Simulation summary

Formula & Case & Method & Remark & Activation barrier (from the adsorbed state) [eV] & Transition-state energy (relative to the separated reactants) [eV] \\
\hline
TiN(100) (clean surface) & reaction hexyne → C6H9* + H* (by C-H scission, on the surface's metal atoms; hexyne = 3-hexyne), lateral cell area: 1.16 nm² & r2SCAN+rVV10 & this method missed its lab check on barriers & 1.34 & 0.21 \\